Computed values

Formula	Space group	Case	Theory	Remark	γ_surf [J/m2]
Cu1 In1 Se2	Pmn21	(100) slab, d_slab = 8.3 Å	DFT (PBE)	-	0.26
C3 Pb1 Si2	Imm2	(100) slab, d_slab = 8.2 Å	PBE+D3	doubtful: it includes the strain energy of another functional's geometry	2.25
C2 Hf1 Ta1	R-3m	(11-20) slab, d_slab = 6.4 Å	SevenNet-0 (machine-learned potential)	-	2.93
Ir2Se3	Pbcn	(010) surface, 12.6 Å film	DFT (PBEsol)	-	1.26